When amorphous InGaZnO4 with an O vacancy, quenched at a rate of 270 K/ps (168-atom sample no. 3, Fermi level at the conduction band minimum, against ½O2) is calculated with hybrid DFT (HSE06) (remark: a learned potential made the glass; not checked against measurements), the formation energy at the most stable site in charge state +2 is 2.34 eV and the formation energy at the most stable site in charge state 0 is 2.01 eV.